1. Sr2CaPBi [P4/mmm, No. 123]: M06-SX atomic volume 36.1 A^3/atom
2. PdAgB$_{2}$F$_{8}$ [P$\bar{3}$m1]: r2SCAN atomic volume 14.2 A^3/atom
3. Mg$_{2}$AlSi$_{2}$ (magnesium aluminum silicide) [Immm], +0.8% uniaxial deformation along [010]: CHGNet 0.3.0 (machine-learned potential) atomic volume 18.7 A^3/atom
4. W5Ge3 [I4/mcm], -3% biaxial strain in the (001) plane: MACE-MPA-0 (machine-learned potential) atomic volume 14.6 A^3/atom